First-principles data

a parallel bilayer of GaSe sliding from AbbA BccB to AbbA CaaC stacking, under a vertical pressure of 4 GPa, sites lettered from the bottom, anions in capitals
functional: DFT-LDA
remark: the same calculation in r2SCAN+rVV10 missed its lab check
shear domain-wall width w from the Frenkel-Kontorova (FK) model: 2.25 nm

bare Al(111), ordered monolayer of the thiol C4H10S (R-SH → RS* + ½ H2, R = butyl), 4.84 molecules per nm², 1 per cell
functional: rev-vdW-DF2
remark: not checked against measurements
Φ_bare: 4.29 eV

short-circuited Mo(110)/wurtzite Al0.67Sc0.33N(0001)/Mo(110) capacitor, 8 cation planes thick, ordered alloy with zigzag chains of the rarer cation, bcc Mo strained to fit the film, abrupt single-domain model, with Hf in place of all the outermost cations at its top interface, polarized away from the top interface, at the interface that the polarization points away from
functional: r²SCAN+rVV10
remark: not checked against measurements
N(film)–Mo(electrode) contacts per unit interface area: 15.7 per nm²
shortest N(film)–Mo(electrode) distance: 2.10 Å
average N(film)–Mo(electrode) contact distance: 2.22 Å
Hf(film)–Mo(electrode) contacts per unit interface area: 42.2 per nm²
shortest Hf(film)–Mo(electrode) distance: 2.76 Å
average Hf(film)–Mo(electrode) contact distance: 3.33 Å

CuBe (space group Pm-3m), in shear on (112) along [-1-11], other stresses relaxed
functional: r2SCAN meta-GGA
volume strain ε_V under 1.4% applied shear strain: 0.0 %
volume strain ε_V under 3.5% applied shear strain: 0.0 %
volume strain ε_V under 7% applied shear strain: 0.2 %
volume strain ε_V under 10.5% applied shear strain: 0.3 %
volume strain ε_V under 12.2% applied shear strain: 0.4 %
volume strain ε_V under 14% applied shear strain: 0.5 %

bare bixbyite Y2O3(111), F atom (in F5Mo; bonded to Mo; F-Mo 1.84 Å; one of 3 alike) of reacted MoF6 (split into F5Mo (on O and Y) and F (on Y)), coverage 0.52 per nm²
functional: PBEsol ΔSCF on r²SCAN+rVV10 geometries
remark: not checked against measurements; other products may be lower; less sure, as electrons probably drifted into a level that the hole pulls down
ΔBE(F 1s) vs. F bonded to Mo in MoF6(g): -2.94 eV

bare Mo(110), band of the Mo-O stretch of O bonded to C and Mo (one mode per cell) at the reacting site after the step W(CO)6 → W(CO)5* + CO*, 1.1 nm² cell
functional: rev-vdW-DF2
remark: such values missed their lab check in r2SCAN+rVV10; the product may have lower forms
wave number (harmonic): 350 cm^-1

Ti2CN (space group I41/amd, tetragonal), substitutional lithium impurity at the titanium site, an ordered alloy
functional: r2SCAN meta-GGA
remark: not checked against measurements
solution energy of Li relative to bulk Li and bulk Ti: 3.06 eV

adsorbed HCO on Ru(10-15) bearing 1.2 preadsorbed 2,4-dimethylpentadienyl (dmpd) groups per nm², 1.69 nm² cell, dmpd: 2,4-dimethylpentadienyl
functional: r²SCAN+rVV10//rev-vdW-DF2
remark: the same calculation in rev-vdW-DF2 missed its lab check on clean surfaces; the clean surface's cell may differ in width
change in adsorption energy relative to the clean surface (positive = weaker binding): -0.03 eV

CdTe (F-43m) at a substitutional Al doping level of 9.0×10²⁰ cm⁻³ (Cd-site dopant fraction x = 6.25%), periodic array of neutral dopants, at the undoped r2SCAN+rVV10 lattice
functional: r2SCAN meta-GGA
remark: the same calculation in HSE06 missed its lab check
optical effective mass change with SOC relative to the value without SOC (undoped host, rigid bands, equal electron count): 1 %

hydrolytic Si–N scission mediated by aqueous HF in a Si(NH2)2(OH)-NHSiH3 cluster representing silicon nitride, 3 further explicit waters, etchant at 1 mol/L, associative path
functional: LC-ωPBE-D3(BJ)/SMD//B3LYP-D4
remark: this method missed its lab check; the change with temperature is unreliable; probably overstates the barrier, as another protonated group would leave first; ωB97M-V's Si-N barriers are far below those from measured etch rates
base-10 logarithm of the per-bond Eyring rate in s⁻¹ at 80 °C and an etchant concentration of 1 mol L⁻¹: 2.1

amorphous multicomponent oxide with In, Ga and Zn cations in a mole ratio of 3:2:1, O atom (neighbours Ga at 1.84 Å (which has 5 O), In at 2.03 Å (5 O), In at 2.15 Å (6 O)), defect-free, quenched sample 4
functional: r²SCAN ΔSCF
remark: not checked against measurements; a learned potential made the glass
E_B(O 1s) − ⟨E_B(O 1s, defect-free film)⟩: -0.15 eV

Sn substituting for Ru at the Σ3 (111)[1-10] symmetric tilt grain boundary in CsCl-type RuAl, 1.62 solute atoms per nm²
functional: r2SCAN meta-GGA
remark: not checked against measurements; the solute's site lies off the boundary plane
most-stable-site segregation energy, bulk RuAl same-site reference, negative when bound: -0.03 eV

isolated Zr adatom on Nb(110)
functional: r²SCAN+rVV10
remark: this method missed its lab check on barriers
hopping barrier along the easiest diffusion direction: 0.155 eV

low-quartz SiO2 (0001) surface covered with geminal silanols at 9.7 OH groups per nm², etch step (*O)2SiF2 + HCl(g) + NH3(g) → (*O)SiClF2 + *OH + NH3(g) (HCl breaking the Si-O back bond, with NH3 as the proton's relay), 1.44 nm² cell
functional: HSE06-D3(BJ)//r²SCAN+rVV10 with a ωB97M-V cluster correction
remark: r2SCAN+rVV10 missed its lab check on barriers; a higher saddle may lie on the way; a proton is already shared or passed in the adsorbed state; the saddle covers only a later part of the step
activation energy from the adsorbed state: 1.84 eV

Hf0.5Zr0.5O2 (polar orthorhombic Pca2₁) doped with Ba on 6.25% of the cation sublattice and charge-balanced by vacancies on 3.12% of O sites, (111) film at 0% biaxial strain, one quasi-random Hf15Zr15Ba2O62 cell, lowest unconstrained path found for polarization reversal in 32 formula units
functional: DFT (PBEsol)
remark: not checked against measurements; the path passes a structure below both polar states
ΔE_sw (switching barrier): 25.3 meV per formula unit

OH⁻ attack on the Si-O bond of the SiF3-OAl(OH)3⁻ cluster, a model of Al silicate, in water, 3 further explicit waters, etchant at 1 mol/L, associative path
functional: ωB97M-V/SMD//B3LYP-D4
remark: this method missed its lab check; continuum solvation is poor at so high a charge; the metal has fewer neighbors than in many solids, so may react far more easily than its film; the metal may hold too few waters; forms with a further bridge, which can be much lower, were left out
ΔG‡ at 25 °C (maximum rise in G from the reactants or any prior minimum): 66.5 kJ mol⁻¹
base-10 logarithm of the per-bond Eyring rate in s⁻¹ at 25 °C and an etchant concentration of 1 mol L⁻¹: 1.1